Calculated properties

| Crystal | Symmetry | Case | Functional | Remark | Conduction-band effective mass [m_e] |
|---|---|---|---|---|---|
| PtZrS4 | - | sheet, on the lattice of HfZrS4 | r²SCAN+rVV10 | - | 0.57 |
| monoclinic CO6Si2 | C2, no. 5 | - | DFT-LDA | - | 0.54 |
| rhombohedral ordered Ga0.8Al0.2P0.4As0.6 | R3m, no. 160 | biaxial ε∥ = -0.5%, (0001) plane | DFT-LDA | - | 0.08 |
| monoclinic ordered W0.25Mo0.75S1.25Se0.75 | Cm, no. 8 | - | DFT (PBE) | doubtful | 0.56 |
| ZnCdPb2O4 | P4mm | - | r²SCAN+rVV10 | - | 0.39 |
| monoclinic ordered SnS0.5Se1.5 | P2/m, no. 10 | biaxial ε∥ = +2.4%, (001) plane | PBE+D3(BJ) | doubtful | 0.08 |
| rhombohedral Na3S3Sb | R3c, no. 161 | - | revPBE+D3(BJ) | doubtful | 1.33 |
| MgTe | P63mc | - | DFT (PBEsol) | - | 0.17 |
| 2H-AlN | - | - | DFT (PBE) | - | 0.29 |
| rhombohedral ordered In0.5GaAl0.5O3 | R3, no. 146 | - | DFT (PBEsol) | - | 0.25 |
| tetragonal Al2O6SrTi | P4/mmm, no. 123 | - | r2SCAN meta-GGA | - | 0.98 |
| orthorhombic AuKLi2O2 | Imm2, no. 44 | - | DFT (PBE) | - | 0.36 |